Calculated properties

RbScTe2 [#194] by DFT (PBEsol) (remark: without LO-TO splitting) -> highest optical phonon frequency at Γ 243 1/cm
LaAgSeTe [#166] by DFT (PBEsol) (remark: without LO-TO splitting) -> highest optical phonon frequency at Γ 177 1/cm
Zr4Sb2AsP [P-3m1] by PET-MAD-S 1.6 (machine-learned potential) (remark: without LO-TO splitting) -> highest optical phonon frequency at Γ 374 1/cm
CsNa2F3 [#71] by SevenNet-l3i5 (machine-learned potential) (remark: without LO-TO splitting) -> highest optical phonon frequency at Γ 273 1/cm
La3Cu2Sn2 [#71] by MACE-MPA-0 (machine-learned potential) (remark: without LO-TO splitting) -> highest optical phonon frequency at Γ 196 1/cm
Pt2Pd2Ni5 [#12] by DFT (PBEsol) (remark: without LO-TO splitting) -> highest optical phonon frequency at Γ 256 1/cm
Pt2NiSi4 [#166] by DFT (PBEsol) (remark: without LO-TO splitting) -> highest optical phonon frequency at Γ 371 1/cm
CsHgBrI2 [#11] by MACE-MPA-0 (machine-learned potential) (remark: without LO-TO splitting) -> highest optical phonon frequency at Γ 145 1/cm